At the r2SCAN+rVV10 level, polar orthorhombic ZrO2 (space group Pca2_1) with 6.25% of the cations replaced by V and 3.12% of the anions replaced by N (zero stress, single Zr30V2O62N2 SQS cell, homogeneous polarization switching with polar and spacer layers interchanged) (remark: not checked against measurements) shows an activation barrier for ferroelectric switching of 28.2 meV per formula unit, an energy of the switched state relative to the initial state, with the dopant sites unchanged of 17.0 meV per formula unit and a Ps along c (ΔP/2) of 45.4 μC/cm².
At the r2SCAN+rVV10 level, the band of the bend of OH bonded to two Al (mixed with the bend of OH bonded to two Al and Ti; the 2nd highest in wavenumber of 3 such; one mode per cell) at the reacting site after the step O-SiMe3* + TiCl4 → O-TiCl3* + SiMe3Cl (earlier: SiMe3(NMe2) binds at O-H and loses NMe2 as HNMe2) on hydroxylated α-Al2O3(0001), with 15.3 bridging OH per nm² (1.4 nm² cell) (remark: the product may have lower forms; less sure, as it couples to atoms that were held) shows a proportion of the band due to the named motion of 57 %.
At the HSE06 level, Zr-site Mn (Mn_Zr) in m-ZrO2 (charge -1, spin 2, about C1 symmetry, nucleus: Zr with 7 O at 2.06 to 2.31 Å, 3.3 Å from the atom with the most spin) (remark: hardly checked against measurements for such a metal; the isotropic part is numerically unsure by about 3 MHz; the isotropic part lacks core polarization) shows a ⁹¹Zr hyperfine interaction tensor eigenvalue closest to zero of -1.28 MHz, a zirconium-91 principal hyperfine coupling (intermediate in magnitude) of -1.69 MHz and a zirconium-91 principal hyperfine coupling (largest in magnitude) of -2.45 MHz.
At the r2SCAN level, a Ga atom (bonded to 5 O; 3.30 Å from the defect) at an O vacancy (charge +2; the missing O was bonded to 2 In and 1 Ga; nearest metals In at 2.1 Å, Ga at 2.2 Å, In at 2.5 Å, In at 2.9 Å and In at 3.1 Å) in amorphous In-Ga oxide (In:Ga = 1:2) (remark: such values missed their lab check; a learned potential made the glass; includes a lasting rearrangement of the glass) shows a ⁷¹Ga quadrupolar coupling constant C_Q of 20.2 MHz and a η (EFG) of 0.29.
According to PBEsol, the Σ3 (112)[1-10] symmetric tilt grain boundary in CsCl-type IrAl with interstitial N (A = 0.88 nm² per solute) (remark: not checked against measurements) has a segregation energy at the most stable site, relative to an interstitial site in bulk IrAl (negative = favourable) of -1.73 eV.
According to PBEsol on HSE06 geometries, an O vacancy (charge +2; 0.1 Å into the amorphous Al2O3 from the interface; nearest its centre are O at 2.1 Å, Al at 2.1 Å and O at 2.4 Å) in a stack of a-HfO2 on a-Al2O3 (remark: atoms' shifts narrowly missed their lab check; one small model of the interface; includes a wider rearrangement of the stack; atoms move off their sites; a lower structure may be missing) has a defect-induced ΔEB(O 1s) (initial state, one atom 3.2 Å from the defect center, lower of 2 distinct values there) of -0.65 eV, an initial-state O 1s core-level shift (CLS) in binding energy due to the defect for a single atom at 3.2 Å from its centre (higher in value of 2 inequivalent sites there) of 0.28 eV, an initial-state Al 2p BE with the defect minus that without it, for one atom 3.2 Å from the defect center of 0.23 eV, an initial-state Al 2p BE with the defect minus that without it, for one atom 3.4 Å from the defect center of 0.18 eV and an initial-state O 1s BE with the defect minus that without it, for one atom 3.4 Å from the defect center of 0.26 eV.
According to DD-PBE0 on HSE06 geometries, Fe on Ga's site next to interstitial H in beta-Ga2O3 (C2/m) (charge 0, spin 2, on the Ga site with 6 O at a mean 2.00 Å, about C1 symmetry, nucleus: Ga with 4 O at 1.81 to 1.86 Å, 3.38 Å from the atom with the most spin) (remark: the isotropic part lacks core polarization) has a ⁶⁹Ga isotropic hyperfine coupling of 9.28 MHz and a ⁶⁹Ga anisotropic hyperfine parameter b (A∥ = a + 2b) of 0.67 MHz.
According to r2SCAN, vacancy-assisted Na migration in tetragonal IrO2 (P4_2/mnm, #136) (substitutional on the Ir site, paired with an Ir vacancy, chemical potentials limited by the elemental phases or spontaneous vacancy formation, competing compounds neglected) (remark: this method missed its lab check; a structure wasn't relaxed in its final electronic state; a saddle isn't fully relaxed; diffusion in real samples may be far faster) has an activation energy for diffusion including vacancy formation in the iridium-rich limit of 7.85 eV and an activation energy for diffusion including vacancy formation in the oxygen-rich limit of 4.99 eV.
According to rev-vdW-DF2, the reaction Rh(MeCp)(chd)* → Rh(cyclo[C(CH2)CHCHCHCH])(chd)* + H* on Rh(111) precovered with 5.7 NH per nm² (1.57 nm² cell, chd: 1,3-cyclohexadiene) (remark: the barrier may be far too high, as the path may not begin at the reactant's lowest pose) has a length of the breaking C-H bond in the transition state of 1.42 Å, an imaginary frequency of the transition state (magnitude, rigid slab) of 836 1/cm, a net Bader charge of the adsorbate at the transition state of -0.02 e and a change in forward activation energy on including zero-point energy of -0.21 eV.
At the HSE06 level, Hf-site Ca next to O-site F (Ca_Hf–F_O) in monoclinic HfO2 (charge 0, spin 1/2, on the O site with 3 Hf at a mean 2.08 Å, about C1 symmetry, nucleus: Hf with 7 O at 2.04 to 2.26 Å, 4.01 Å from the atom with the most spin) (remark: this charge is never the stable one) shows a N↑ − N↓ in the atom's Voronoi cell of 0.006 electrons, a p-projected spin magnetization within the atom's PAW sphere of 0.002 electrons and a d-orbital spin population in the atom's PAW sphere of 0.003 electrons.
According to r2SCAN+rVV10, perovskite BaTiO3 with 2 Ca for Ba and 2 Hf for Ti in 8 formula units (one quasi-random cell, stress-free, space group Cm) (remark: not checked against measurements) has an average Ca bond length of 2.578 Å, a shortest Ca–ligand distance of 2.411 Å, an ECoN(Ca) of 7.5, a maximum calcium offset with respect to its site in the ideal structure of 0.51 Å, an average Ba bond length of 2.855 Å and a shortest Ba–ligand distance of 2.780 Å.
At the r2SCAN on r2SCAN+rVV10 geometries level, a C atom (bonded to 3 H and N; one of 2 alike) of intact adsorbed (3-dimethylaminopropyl)dimethylindium on clean (111) surface of copper (surface coverage 1.14 nm⁻²) (remark: partly dissociated, with a bond stretched by over 18%; at best metastable, as a reacted form is lower) shows a Bader charge on C in the ground state of 0.31 e, a QTAIM charge of C in the presence of the core hole, including the hole's charge of -0.82 e, a Bader electrons gained by the adsorbate upon core-hole creation (overestimates the charge transfer) of 0.47 and a spread of the C 1s initial-state shifts across like atoms (highest minus lowest) of 0.10 eV.
According to r2SCAN, N diffusing interstitially in anatase TiO2 (I4_1/amd, #141) (path: the lowest for long-range travel within one plane, charge -1) (remark: not checked against measurements) has an Em(ΔV/V0 = -1.5%, hydrostatic strain) of 2.033 eV, an Em(ΔV/V0 = +1.5%, hydrostatic strain) of 2.048 eV, an Em at -2% biaxial (001) in-plane strain of 1.966 eV, a lowest migration barrier over all orientations with uniaxial stress along [100] giving -1% strain of 2.009 eV and a lowest migration barrier over all orientations with uniaxial stress along [100] giving +1% strain of 2.030 eV.
According to ωB97X-D3(BJ), the gas-phase oxidative addition Rh(C2H4)2(acac) + N2H4 → Rh(C2H4)2(acac)(NH2)2 (acac: acetylacetonate) has a distance between the formerly bonded N atoms in the product of 2.89 Å, a product-state N–N bond order from Mayer analysis (bond broken in the reaction) of 0.00, a Rh-N distance of the shorter new bond in the product of 1.98 Å, a Mayer bond order of the shorter newly formed Rh-N bond in the product of 1.00, a rhodium–nitrogen separation, longer new bond in the product of 2.00 Å and a Mayer bond order of the longer newly formed Rh-N bond in the product of 1.04.
According to r2SCAN, a Ga atom (neighbours O at 1.83, 1.84 and 1.90 Å; H at 1.61 Å; nearest metal Zn at 2.99 Å; 1.61 Å from the defect) at an O vacancy holding one H (charge +1; as H on metal; the missing O was bonded to 2 Ga and 2 Zn; nearest metals Zn at 1.8 Å, Ga at 1.9 Å, Ga at 2.4 Å, Zn at 2.4 Å and Ga at 3.5 Å) in amorphous In-Ga-Zn oxide (In:Ga:Zn = 1:3:6) (remark: not checked against measurements; a learned potential made the glass; without the cell's charged background, about 0.2 eV higher per unit of positive charge; with the core hole its sign may differ) has an initial-state ΔBE(Ga 1s) vs. the Ga mean in the defect-free film of 0.72 eV and an initial-state chemical shift of the Ga 1s XPS binding energy from the same atom's defect-free value of 0.21 eV.
According to PBEsol ΔSCF on r2SCAN+rVV10 geometries, a C atom (bonded to H and 2 C, and to Ir of the surface; one of 4 alike) of intact adsorbed CoCp2 on clean (111) surface of iridium (surface coverage 0.98 nm⁻²) (remark: its lab check passed, but had no case like this; partly dissociated, with a bond stretched by over 18%; may be in another magnetic state) has a BE(C 1s) relative to the Fermi edge with single-line experimental calibration of 283.82 eV.
According to HSEsol, Li on Be's site next to interstitial H in wurtzite BeO (P63mc) (in its lowest form at each charge) (remark: not checked against measurements) has an Ω_rel at q = 0 of 6.5 Å3, a slope of the defect formation energy versus biaxial strain in the (001) plane (tensile positive) for charge state 0 of -181 meV/%, a minimum ∂E_form/∂ε over orientations, uniaxial tension along [100] with lateral relaxation, charge state 0 of -73 meV/% and a strain derivative of the defect formation energy for uniaxial stress along [100] (tensile strain positive), charge state 0, maximum over defect orientations of -65 meV/%.
According to HISS, a threefold-coordinated As with a dangling bond (bonded to one Al, one Ga and one In) near the interface of Al2O3 on As-terminated (001) In0.5Ga0.5As (1.1 Å into the In0.5Ga0.5As from interface 1, the upper As-terminated (001) face of In0.5Ga0.5As against Al2O3, total charge 0, reaction: among the atoms of As-H + HF, a step that breaks As-H, Al-O and F-H and forms As-As, O-Al, O-Al, Al-O, Al-O and H-H) (remark: one path at one site in one model; a more direct path may be much lower; an end point may not be fully relaxed; may include a change elsewhere in the stack; not checked against measurements) has an energy of the transition state with respect to a lone neutral passivated site and a free HF molecule of 0.56 eV.
According to ωB97M-V/SMD//B3LYP-D4, the aqueous cleavage of the Si-O bond of Si(OH)3-OB(OH)3⁻ (a cluster model of borosilicate glass) by HF with H3PO4 (3 additional explicit water molecules, 1 M preassociated etchant, associative pathway) (remark: this method missed its lab check) has a ΔG‡ at 25 °C (maximum rise in G from the reactants or any prior minimum) of 53.8 kJ/mol and a log10(k_Eyring/s⁻¹) per bond at 25 °C with 1 mol/L pre-associated etchant of 3.4.
At the LAK on r2SCAN geometries level, a Zn atom (bonded to 4 O; 3.78 Å from the defect) at interstitial H (charge -1; as H on metal; nearest metals Zn at 1.7 Å, Zn at 1.8 Å, Ga at 3.0 Å, Ga at 3.1 Å and Ga at 3.1 Å) in amorphous Ga-Zn oxide (Ga:Zn = 1:1) (remark: such values missed their lab check; a learned potential made the glass; usually not the lowest form at this charge) shows a C_Q(⁶⁷Zn) of 34.2 MHz.
At the r2SCAN level, Si-site Pd (Pd_Si) in tetragonal HfSiO4 (I4_1/amd, #141) shows a nearest-neighbour Pd–O distance, charge state -4 of 1.99 Å and an off-center displacement of Pd (charge state -4) of 0.87 Å.
According to HSE06 on r2SCAN geometries, an O atom (bonded to 2 Ga and 1 Zn; 2.97 Å from the defect) at interstitial H (charge -1; as H on metal; nearest metals Ga at 1.6 Å, Ga at 2.1 Å, Ga at 2.5 Å, Ga at 3.0 Å and Ga at 3.7 Å) in non-crystalline Ga-Zn oxide of metal composition Ga:Zn = 5:1 (remark: such values missed their lab check; a learned potential made the glass; usually not the lowest form at this charge; includes a lasting rearrangement of the glass) has a ¹⁷O quadrupolar coupling constant C_Q of 5.16 MHz.
According to r2SCAN, a Ga atom (bonded to 4 O; 3.52 Å from the defect) at interstitial H (charge -1; as a hydroxyl; nearest metals Zn at 2.3 Å, Zn at 2.5 Å, Zn at 2.8 Å, Zn at 3.0 Å and Zn at 3.4 Å) in non-crystalline Ga-Zn oxide of metal composition Ga:Zn = 1:5 (remark: such values missed their lab check; a learned potential made the glass; metals trap two of the electrons, and in HSE06 such forms are almost never as stable as charge +1; includes a lasting rearrangement of the glass) has a ⁷¹Ga quadrupolar coupling constant C_Q of 14.2 MHz and a η (EFG) of 0.35.
At the binary-encounter-Bethe (BEB) theory on Hartree-Fock orbitals with an ωB97M-V threshold level, gaseous AlCl(OSiMe3) (name: chloro(trimethylsiloxo)aluminium) (remark: this method missed its lab check) shows a peak value of the total electron ionisation cross-section Q_ion of 18.7 Å².
According to r2SCAN, Ga-site B next to a Be interstitial defect (B_Ga–Be_i) in wurtzite GaN (P6_3mc, #186) (charge 0, C1 but nearly Cs symmetry, local vibrational mode: the 9th highest of 13, in a phonon gap) (remark: its lab check passed, but had no case like this) has a mode frequency (harmonic) of 471 1/cm and an ω_harm (defect B: ¹¹B → ¹⁰B) of 478 1/cm.
According to ωB97X-D3(BJ), an intermediate of the gas-phase reaction Ru(cyclo[CHCHCHCHN])(EtCp) + Si(CH3)(OSiH3)3 → Ru(cyclo[CHCHCHCHN])(CH3) + Si(OSiH3)3(cyclo[C(CH2CH3)CHCHCHCH]) (singlet, whose only reacting bonds are the old Ru-C and the new Ru-C; second reactant: a molecular model of a methyl; surface modeled: a low-k organosilicate) has a Si-C internuclear distance for the bond formed in going from reactants to products of 3.44 Å and a MBO(Si–C) for the bond formed during the reaction of 0.00.
According to rev-vdW-DF2, MoOF4 adsorbed on Mo(110) with an F precoverage of 10.7 nm⁻² (surface cell area 1.12 nm²) (remark: this method missed its lab check on clean surfaces; the layer rearranges into a higher form than its reference, and a lower one may exist; an adsorbed state may be short-lived; the layer has a lower arrangement that the search missed) has a ΔE_ads (negative for stable adsorption) of -2.38 eV.
According to LAK on r2SCAN geometries, an O atom (bonded to 4 In; 3.17 Å from the defect) at interstitial H (charge -1; as H on metal; nearest metals In at 1.9 Å, In at 2.7 Å, In at 2.9 Å, In at 3.1 Å and In at 3.2 Å) in amorphous In2O3 (remark: such values missed their lab check; a learned potential made the glass; usually not the lowest form at this charge) has a ¹⁷O quadrupolar coupling constant C_Q of -1.70 MHz.
At the TASK level, N_O defect near the interface between amorphous Al2O3 and the amorphous InGa3Zn2O8 beneath it (6.3 Å deep in the a-InGa3Zn2O8 layer measured from interface 1, bonded to 1 Ga, 2 In and 1 Zn) (remark: one site in one model; a metastable level in HSE06; the glass itself may hold the carrier; includes a wider rearrangement of the stack; not converged with the cell's size; an unsure charge correction; its depth differs with its charge; the same calculation in HSE06 missed its lab check) shows a (+3/+2) charge transition level above the a-InGa3Zn2O8 VBM of 1.76 eV.
At the HSE06 level, a V_O+NH defect near the interface of a-Al2O3 on β-Ga2O3(-201) (in the amorphous Al2O3, 1.1 Å away from interface 1) (remark: one site in one model; the passivant doesn't stay bonded at the defect; not checked against measurements) shows a binding energy (positive if bound) relative to a free NH radical, charge +1 before and after of 5.24 eV.
According to LDA on r2SCAN+rVV10 geometries, a shorted capacitor of tetragonal (P4mm) BaTiO3 (001) on SrO-ended SrRuO3(001) and under Au(001) (17 cation planes thick, ending in TiO2, cubic perovskite SrRuO3 and fcc Au strained to fit the film, abrupt single-domain model, polarized away from the top interface, reached by spontaneous reversal from the opposite polarity) (remark: not checked against measurements; sensitive to the k-mesh; a band edge is near the Fermi level in r2SCAN+rVV10, so carriers may spill into the film) has an electric field across the film thickness (negative when opposing the polarisation) of -0.2 MV/cm.
At the PBEsol on r2SCAN geometries level, vacancy-assisted Mn migration in tetragonal Ti2CN (I4_1/amd, #141) (atomically ordered alloy, impurity substituting for titanium and paired with a vacant titanium site) (remark: the same calculation in r2SCAN missed its lab check) shows an activation energy for diffusion with a frozen-in vacancy concentration of 3.76 eV.